First-principles data

| Compound | Symmetry | Theory | Result |
|---|---|---|---|
| LiZn₂BO₄ | I4̄2m | r²SCAN | magnetic moment 0.0 μB/atom |
| NaNbN₂ | Fd3̄m | HSE | theoretical least direct gap 0.61 eV |